Simulation summary

Within r²SCAN+rVV10, CoCuIn2Se5 (P1) (remark: the magnetic order is undecided) is found to have a maximum local magnetic moment of 1.14 μB, a Js of 0.01 T, an abs((N_↑ − N_↓)/(N_↑ + N_↓)) at EF of 7 % and an E(lowest non-FM order) − E(FM) of 0.0 meV per magnetic atom.
Within r²SCAN, Y2TiAl (Immm) (remark: the magnetic order is undecided) is found to have a maximum local magnetic moment of 0.69 μB, a Js of 0.09 T and an abs((N_↑ − N_↓)/(N_↑ + N_↓)) at EF of 26 %.
Ir3O5 (C2/c) was studied in r²SCAN (remark: the magnetic order is undecided), where its maximum local magnetic moment equals 0.11 μB, its Js equals 0.07 T, its abs((N_↑ − N_↓)/(N_↑ + N_↓)) at EF equals 2 % and its E(lowest non-FM order) − E(FM) equals 3 meV per magnetic atom.
Within r²SCAN+U, FeInO5Pt (P2/m) is found to have a maximum local magnetic moment of 3.75 μB, a Js of 0.00 T and an E(lowest non-FM order) − E(FM) of -139 meV per magnetic atom.
Ba3Ni2O6 (I4/mmm) was studied in r²SCAN (remark: the magnetic order is undecided), where its maximum local magnetic moment equals 0.92 μB, its Js equals 0.00 T, its abs((N_↑ − N_↓)/(N_↑ + N_↓)) at EF equals 0.00 % and its E(lowest non-FM order) − E(FM) equals -3 meV per magnetic atom.
CSr2 (P4/mmm) was studied in r²SCAN, where its maximum local magnetic moment equals 0.05 μB, its Js equals 0.06 T and its abs((N_↑ − N_↓)/(N_↑ + N_↓)) at EF equals 10 %.
Within r²SCAN, Ag4O5Ru (P2/c) is found to have a maximum local magnetic moment of 1.25 μB, a Js of 0.00 T and an E(lowest non-FM order) − E(FM) of -43 meV per magnetic atom.
Within r²SCAN, N6Ta3Ti (Ia-3) is found to have a maximum local magnetic moment of 0.43 μB, a Js of 0.07 T, an abs((N_↑ − N_↓)/(N_↑ + N_↓)) at EF of 75 % and an E(lowest non-FM order) − E(FM) of 7 meV per magnetic atom.
HfKTe4TiTl (P2/m) was studied in r²SCAN, where its maximum local magnetic moment equals 1.36 μB, its Js equals 0.00 T, its abs((N_↑ − N_↓)/(N_↑ + N_↓)) at EF equals 5 % and its E(lowest non-FM order) − E(FM) equals -5 meV per magnetic atom.
RbFeF4 (rubidium tetrafluoroferrate(III)) (Pmmn) was studied in r²SCAN+U, where its maximum local magnetic moment equals 4.02 μB, its Js equals 0.00 T and its E(lowest non-FM order) − E(FM) equals -83 meV per magnetic atom.
Within r²SCAN+U+rVV10, GeO7W2 (C2/c) is found to have a maximum local magnetic moment of 0.46 μB, a Js of 0.00 T and an E(lowest non-FM order) − E(FM) of -3 meV per magnetic atom.
F4NiV (I4/mmm) was studied in r²SCAN+U, where its maximum local magnetic moment equals 2.22 μB, its Js equals 0.00 T and its E(lowest non-FM order) − E(FM) equals -17 meV per magnetic atom.
CSrTi (P21/m) was studied in r²SCAN, where its maximum local magnetic moment equals 0.09 μB, its Js equals 0.02 T and its abs((N_↑ − N_↓)/(N_↑ + N_↓)) at EF equals 7 %.
Within r²SCAN, InMnSi (Pnma) is found to have a maximum local magnetic moment of 3.56 μB, a Js of 0.00 T, an abs((N_↑ − N_↓)/(N_↑ + N_↓)) at EF of 0.00 % and an E(lowest non-FM order) − E(FM) of -83 meV per magnetic atom.
Within r²SCAN, Ca3Sb (Cmcm) (remark: the magnetic order is undecided) is found to have a maximum local magnetic moment of 0.11 μB and a Js of 0.00 T.
Al2FeRh (P4/mmm) was studied in r²SCAN, where its maximum local magnetic moment equals 2.08 μB, its Js equals 0.00 T, its abs((N_↑ − N_↓)/(N_↑ + N_↓)) at EF equals 0.00 % and its E(lowest non-FM order) − E(FM) equals -5 meV per magnetic atom.
La5RuPb3 (P63/mcm) was studied in r²SCAN (remark: the magnetic order is undecided), where its maximum local magnetic moment equals 0.12 μB, its Js equals 0.02 T, its abs((N_↑ − N_↓)/(N_↑ + N_↓)) at EF equals 5 % and its E(lowest non-FM order) − E(FM) equals 0.4 meV per magnetic atom.
AuGaMn (P63/mmc) was studied in r²SCAN, where its maximum local magnetic moment equals 4.17 μB, its Js equals 0.00 T, its abs((N_↑ − N_↓)/(N_↑ + N_↓)) at EF equals 0.00 % and its E(lowest non-FM order) − E(FM) equals -32 meV per magnetic atom.
Within r²SCAN+U+rVV10, BiCoGeO5 (P21/c) is found to have a maximum local magnetic moment of 2.92 μB and a Js of 0.50 T.
W4B6O15 (R3) was studied in r²SCAN+U, where its maximum local magnetic moment equals 1.36 μB, its Js equals 0.00 T and its E(lowest non-FM order) − E(FM) equals -343 meV per magnetic atom.
Within r²SCAN, Al3Fe2Rh (C2/m) is found to have a maximum local magnetic moment of 2.27 μB, a Js of 0.00 T, an abs((N_↑ − N_↓)/(N_↑ + N_↓)) at EF of 0.00 % and an E(lowest non-FM order) − E(FM) of -152 meV per magnetic atom.
Within r²SCAN+U, Ti2RuO5 (P21/c) is found to have a maximum local magnetic moment of 0.53 μB, a Js of 0.00 T, an abs((N_↑ − N_↓)/(N_↑ + N_↓)) at EF of 0.00 % and an E(lowest non-FM order) − E(FM) of -7 meV per magnetic atom.
MnSe3Zr (R-3) was studied in r²SCAN+rVV10, where its maximum local magnetic moment equals 4.32 μB, its Js equals 0.00 T and its E(lowest non-FM order) − E(FM) equals -25 meV per magnetic atom.
Within r²SCAN, Co2MgSn (Fm-3m) is found to have a maximum local magnetic moment of 1.21 μB, a Js of 0.00 T, an abs((N_↑ − N_↓)/(N_↑ + N_↓)) at EF of 0.00 % and an E(lowest non-FM order) − E(FM) of -73 meV per magnetic atom.